1. adsorbed Al(CH3)2F on Mo(111): detailed balance with unit sticking on r²SCAN+rVV10//rev-vdW-DF2 (remark: the same calculation in rev-vdW-DF2 missed its lab check on binding energies) log₁₀ of the desorption rate coefficient in s⁻¹ at 200 °C -19.0, log₁₀ of the desorption rate coefficient in s⁻¹ at 300 °C -12.4, log₁₀ of the desorption rate coefficient in s⁻¹ at 400 °C -7.9
2. adsorbed O2 on W(110): detailed balance with unit sticking on rev-vdW-DF2 (remark: this method missed its lab check on binding energies; some starts fell apart, so it may be short-lived) log₁₀ of the desorption rate coefficient in s⁻¹ at 200 °C -0.9, log₁₀ of the desorption rate coefficient in s⁻¹ at 300 °C 2.0, log₁₀ of the desorption rate coefficient in s⁻¹ at 400 °C 4.0
3. SiO adsorbed on Ru(0001): detailed balance with unit sticking on optB88-vdW//rev-vdW-DF2 (remark: the same calculation in rev-vdW-DF2 missed its lab check on binding energies) log₁₀ of the desorption rate coefficient in s⁻¹ at 200 °C -11.5, log₁₀ of the desorption rate coefficient in s⁻¹ at 300 °C -6.6, log₁₀ of the desorption rate coefficient in s⁻¹ at 400 °C -3.3
4. NH3 adsorbed on C54-TiSi2(111) with Si termination: detailed balance with unit sticking on rev-vdW-DF2 (remark: this method missed its lab check on binding energies) log₁₀ of the desorption rate coefficient in s⁻¹ at 200 °C 9.6, log₁₀ of the desorption rate coefficient in s⁻¹ at 300 °C 10.6, log₁₀ of the desorption rate coefficient in s⁻¹ at 400 °C 11.3